{"formula": "4H-SiC", "sg": "P63mc, hexagonal", "case": "magnesium-magnesium pair (MgSi–MgSi), one Si(h) and one Si(k) site, total magnetic moment 5 μB in charge state +1 and 4 μB in charge state 0, metastable configuration for charge 0", "xc": "HISS", "remark": "the spin is unsure; from an extrapolated curve; such barriers missed their lab check, and real ones can be far lower", "classical capture barrier from the configuration-coordinate curves (hole capture at charge 0) [eV]": 0.01}
{"formula": "rutile (TiO2)", "case": "technetium-on-titanium substitution (TcTi), net spin moment: 1 μB for charge +2, 2 μB for charge +1", "xc": "HSE06", "remark": "depends on the cell's size; the host also self-traps holes; such barriers missed their lab check, and real ones can be far lower", "classical capture barrier from the configuration-coordinate curves (hole capture at charge +1) [eV]": 0.09, "Marcus capture barrier (hole capture at charge +1) [eV]": 0.07}
{"formula": "β-Ga2O3", "sg": "C2/m, monoclinic", "case": "iron-hydrogen pair (Fe_Ga–H_i), gallium site having 6 oxygen neighbours, mean distance 2.00 Å, excess of spin-up over spin-down worth 5 μB at charge +1 and 4 μB at charge 0, charge +1 relaxed to a metastable form", "xc": "DD-r2SCAN", "remark": "the host also self-traps holes; such barriers missed their lab check, and real ones can be far lower", "classical capture barrier from the configuration-coordinate curves (hole capture at charge 0) [eV]": 2.14, "Marcus capture barrier (hole capture at charge 0) [eV]": 1.84}
{"formula": "wurtzite AlN", "sg": "P63mc, hexagonal", "case": "arsenic-on-aluminum substitution (AsAl), net spin moment: 1 μB for charge -3, 0 μB for charge -4", "xc": "HSE06", "remark": "one charge is never the lowest (negative U); an unsure charge correction; such barriers missed their lab check, and real ones can be far lower", "classical capture barrier from the configuration-coordinate curves (electron capture at charge -3) [eV]": 0.19, "Marcus capture barrier (electron capture at charge -3) [eV]": 0.19}
{"formula": "monoclinic HfO2", "sg": "P21/c, monoclinic", "case": "nitrogen-tantalum pair (NO–TaHf), 3-fold Hf-coordinated O site, mean distance 2.08 Å, total magnetic moment 0 μB for q = +2 and 1 μB for q = +1", "xc": "DD-r2SCAN", "remark": "one charge is never the lowest (negative U); a lower electronic state was found; the carrier changes its orbital on the way; one vibration describes it poorly; the host also self-traps holes; such barriers missed their lab check, and real ones can be far lower", "classical capture barrier from the configuration-coordinate curves (hole capture at charge +1) [eV]": 0.21, "Marcus capture barrier (hole capture at charge +1) [eV]": 0.16}
{"formula": "β-Si3N4", "sg": "P63/m, hexagonal", "case": "titanium-hydrogen pair (Ti_Si–H_i), M_tot = 1 μ_B at q = 0, M_tot = 0 μ_B at q = -1, metastable state at q = 0", "xc": "HSE06", "remark": "a lower electronic state was found; one vibration describes it poorly; such barriers missed their lab check, and real ones can be far lower", "classical capture barrier from the configuration-coordinate curves (electron capture at charge 0) [eV]": 0.03}